According to PBEsol, cubic Bi1 Hf1 Li1 O6 Sr1 (F-43m) has a m<sub>e</sub>* of 0.36 m0.

At the r2SCAN level, HfZrTi2NbN5 (Imm2) (+2% uniaxial strain along [010]) shows a DOS within ~0.2 eV of E<sub>F</sub> of 0.403 states/eV per atom, a strain energy E<sub>s</sub> of 6.855 meV atom⁻¹ and an axial stress under uniaxial loading (tensile positive) of 10.30 GPa.

At the PBEsol level, trigonal Hf1 Mo1 N1 (P3m1) (at the lattice parameters of HfMoC) shows a nearest-neighbor distance averaged over all atoms of 2.158 Å and a ⟨d⟩ from the N site to its 6 NNs of 2.173 Å.

At the r2SCANh level, monoclinic Ga1 O10 Sb4 V1 (Cm) shows a theoretical smallest direct gap of 3.101 eV.